First-principles data

Compound  Symmetry  System  Method  Remark  Result  experiment
ScYS3  Pnma  -  HSE06 hybrid DFT  -  computed minimum direct band gap 2.93 eV  -
PtIn  P6/mmm  (0001) surface  the study of adsorption in BEEF-vdW (on RPBE's structures)  -  BEEF-vdW ensemble standard deviation of the COOH adsorption energy 0.19 eV; BEEF-vdW ensemble standard deviation of the HCOO adsorption energy 0.26 eV; σ_BEEF-vdW(ΔE_ads(COOH) − ΔE_ads(HCOO)) 0.21 eV  -
+0.5% strained surface with H–Si(NH)–Si–OH dimers  -  -  GGA-PBE  -  E_strain + E_steric 1.18 eV per dimer; ionization potential (IP) 4.15 eV  -
LiSi5BO12  C2221  -  r2SCAN meta-GGA  -  volume 19.4 Å^3/atom  -
PdAc2As2  R3m  -  r2SCAN meta-GGA  -  volume 27.8 Å^3/atom  -
Ga5Rh3Ge2  I-43m  -  r2SCAN meta-GGA  -  heat of formation -0.46 eV/atom  -
Ni2LuErI  P63mc  -  r2SCAN meta-GGA  -  Wulff-shape surface energy Σγ_hkl A_hkl/ΣA_hkl 0.70 J m⁻²; fraction of the Wulff shape covered by the predominant {hkl} family 53 %; flatness of the minimum-surface-energy crystal shape 2.64; Wulff shape elongation 1; Wulff crystal sphericity 0.80; formation energy of a 5 nm nanoparticle -0.560 eV/atom  -
HgCl2  P-3m1  (01-13) surface  rev-vdW-DF2  perhaps lowered by a distortion  surface energy 0.17 J m⁻²  -
ZrSc2TbP4  I4/mmm  -  r2SCAN meta-GGA  -  heat of formation -1.68 eV/atom  -
Pd/Cu/Ru(0001) at −0.2% strain, 190 °C  -  -  RPBE harmonic vibrations  -  metal–CO stretching wavenumber at the top site 376 cm^-1  -
LaGeSbO6  P312  -  HSE06 hybrid DFT  -  computed E_g 5.52 eV  -
Rh3Os  R-3m  -  GGA-PBE  -  crystallographic density D_x 14.68 g/cm3; energy relative to competing phases 21 meV per atom; E_coh 6.38 eV/atom; Fermi-level density of states 1.21 per eV per atom  -
alpha-Sr3(PO4)2  R-3m  -  r2SCAN meta-GGA  -  crystallographic density D_x 4.52 g/cm3; energy relative to competing phases -48 meV per atom; E_coh 5.85 eV/atom  density = 4.53 g/cm³ (trigonal)
K2Cu9S6  P422  -  r2SCAN meta-GGA  -  heat of formation -0.46 eV/atom  -
MgSeO3  R-3  -  HSE06 hybrid DFT  -  computed minimum direct band gap 5.90 eV  -
Al6SmLa2  P6/mmm  -  r2SCAN meta-GGA  -  heat of formation -0.51 eV/atom  -
dilute solid solution of hafnium in copper held at 300 °C and −0.8 GPa  -  -  Ours   (LDA)  positive pressure is hydrostatic tension  solute–vacancy pair binding energy (E_bind) 0.357 eV; solute relaxation volume Ω_rel 10.6 Å^3; attempt frequency ν_0 3.88 THz; common logarithm of the diffusion constant of the solute in cm²/sec -18.01  -
Pu2Ni3Al  R-3m  -  r2SCAN meta-GGA  -  volume 15.8 Å^3/atom  -
ThTeIF  P21/m  -  HSE06 hybrid DFT  -  computed E_g 2.49 eV  -
GaY2I2  R-3m  -  optB86b-vdW  -  heat of formation -1.08 eV/atom  -
Cu on B in LEV-type silica with 4 Ge  -  -  Ours   (PBE-D4)  -  −ΔE_ads(N2) 85.0 kJ mol⁻¹; −ΔE_ads(CO2) 41.0 kJ mol⁻¹; mass per unit volume 1.95 g/cm3; pore limiting diameter 2.7 Å  -
Ge incorporated in Si(001) at ε = −2.3% under Sb exposure with Δμ(Sb) = −0.25 eV  -  -  Ours   (LDA)  -  γ 0.735 J m⁻²; clearing chemical potential -0.853 eV; phase-boundary distance 0.60 eV; segregation energy (E_segr) -0.0518 eV  -
Lu2MgS4  Fd-3m  -  r2SCAN meta-GGA  -  computed E_g 2.33 eV  -
NiPrAs2  P4/nmm  -  r2SCAN meta-GGA  4f levels left out  computed E_g 0.00 eV  -
CuCoLa  P-6m2  -  r2SCAN meta-GGA  -  volume 20.3 Å^3/atom  -
TiN: the TiN(001) surface with 1 Cl, 1 O and 1 H added, and 1 Ti removed, structure ca0db9  -  -  Ours   (PBEsol)  -  energy change from the start -0.60 eV  -
GaP doped to 10^18.8 cm⁻³ with beryllium and grown at 900 °C with the anion chemical potential a fraction 0 of the way from the anion-poor to the anion-rich limit  -  -  HSE (33% exact exchange) defect calculations  -  acceptor level measured from the valence-band edge 0.0392 eV  -
LaB4N5  P21  -  r2SCAN+rVV10  -  volume 10.9 Å^3/atom  -
lead tetrafluoride  I4/mmm  -  optB86b-vdW  -  crystallographic density D_x 6.27 g/cm3; energy relative to competing phases 27 meV per atom  density = 6.7 g/cm³ (tetragonal, 298 K)
Ga2Sr3O5Se  P4/mmm  -  r2SCAN meta-GGA  -  hydrogenic donor binding energy 13.87 meV; effective donor Bohr radius a_D 28.7 Å; static permittivity ε_s in the screened Coulomb potential of a point charge 18.0  -
Cs3NaW2O8  Pmn21  -  r2SCAN meta-GGA  -  heat of formation -2.35 eV/atom  -
Si: silicon with 1 Pd and 2 H added, and 1 Si removed, in charge state −1, structure 93c13d  -  -  Ours   (PBEsol)  -  energy change from the start -0.65 eV  -